Computed values

[DFT-r2SCAN] LiAu₁₄Zn₁₀In₃ (R3, no. 146): ΔE vs. competing phases = 32 meV per atom, density of states at the Fermi level = 0.21 per eV per atom